DFT results

Task: estimate the r2SCAN result for the (010) surface of Cd2STe in Pmc21 (22.5 Å film).
Answer: ionization potential (IP) 5.45 eV

Q: What does HSE06 give for the monoclinic Sr3Pd2Sn3 (010) surface in #12 (t_film = 9.3 Å)?
A: The workfunction is 2.81 eV.

Task: estimate the r2SCAN result for monoclinic Zn6S5Se in #5.
Answer: cell volume per atom 20.1 A^3/atom

Task: estimate the MACE-MPA-0 (machine-learned potential) result for the cubic VTc (110) surface in #221 (t_film = 8.5 Å).
Answer: surface energy γ 2.73 J m⁻²

Task: estimate the r2SCAN result for tetragonal Ta8V in #139.
Answer: DOS within ~0.2 eV of E_F 1.352 states/eV per atom

Task: estimate the r2SCAN+rVV10 result for a Zn(Bi) center (site 3 of 3) in monoclinic Bi3InS6 in #8 (on 1 of 9 sublattice sites).
Answer: substitution energy E_sub 0.39 eV

Task: estimate the HSE06 result for a neutral H interstitial in Cd7S6Se in R3m (42-atom cell, from the pure elements) (remark: doubtful: it includes the strain energy of another functional's geometry).
Answer: defect formation enthalpy ΔH_f 2.03 eV

Q: What does HSE12s give for a neutral Ni(Sc) center (6-fold site) in monoclinic Sc3Ni4P4 in #12 (33-site supercell)?
A: The DOS within ~0.4 eV of E_F is 0.271 states/eV per atom.

Task: estimate the WC result for a sheet of Sn2HfF8 in C2/m (2 layers).
Answer: CBM depth below vacuum 2.05 eV

Q: What does PBEsol give for the (110) surface of W8Cr in I4/mmm (13.2 Å film)?
A: The computed bandgap energy is 0.00 eV.

Task: estimate the r2SCAN result for the trigonal GdLa2O3 (10-10) surface in #164 (t_film = 12.2 Å).
Answer: workfunction 3.06 eV

Task: estimate the r2SCAN result for the (0001) surface of Pt3Sn in P63/mmc (9.2 Å film).
Answer: surface energy γ 1.19 J m⁻²

Q: What does SCAN+rVV10 give for a neutral Cu(Mg) center in cubic MgCuP in #216 (24-atom supercell, elemental reference states)?
A: The defect formation enthalpy ΔH_f is 1.36 eV.

Q: What does PET-OMat-S (machine-learned potential) give for orthorhombic TaVSi in #62?
A: The cell volume per atom is 14.7 A^3/atom.

Task: estimate the HSE06 result for an Ag(Ni) center in L12 Ni3Sn (on 1 of 24 sublattice sites).
Answer: DOS within ~0.4 eV of E_F 0.315 states/eV per atom

Task: estimate the HSE06 result for cubic WCr4Ga in #216.
Answer: DOS within ~0.4 eV of E_F 0.387 states/eV per atom

Task: estimate the PBEsol result for a Zr(La) center in rhombohedral LaSc3O6 in #146 (on 1 of 4 sublattice sites).
Answer: computed largest gap near E_F 3.683 eV and computed energy gap between occupied and unoccupied states 0.306 eV

Q: What does PBEsol give for AgFeRh4Al2 in P4/mmm?
A: The magnetic moment is 0.55 μB per atom.

Q: What does PBEsol give for a neutral V(Ru) center (14-fold site) in tetragonal Ta4WRu3 in #139 (32-site supercell)?
A: The DOS within ~0.4 eV of E_F is 0.756 states/eV per atom.

Task: estimate the HSE12s result for the tetragonal WTi3C4 (100) surface in #139 (t_film = 8.6 Å) (remark: doubtful: it includes the strain energy of another functional's geometry).
Answer: surface energy γ 1.69 J m⁻²

Task: estimate the PBEsol result for a neutral V(Ti) center (site 1 of 3) in hexagonal Ti7Co3 in #186 (Ti-rich limit, 40-atom supercell).
Answer: defect formation enthalpy ΔH_f 2.20 eV

Task: estimate the PBEsol result for an Al(Si) center in monoclinic Ag4Si in #9 (on 1 of 6 sublattice sites).
Answer: DOS within ~0.4 eV of E_F 0.225 states/eV per atom

Task: estimate the r2SCAN+SOC result for Sb substituting for Bi in a sheet of Pd5BiSe2 (1 in 4).
Answer: DOS within ~0.4 eV of E_F 0.533 states/eV per atom

Q: What does HISS give for a F(O) center in orthorhombic Cs2IrOCl5 in #63 (on 1 of 4 sublattice sites) (remark: doubtful)?
A: The computed largest gap near E_F is 2.626 eV.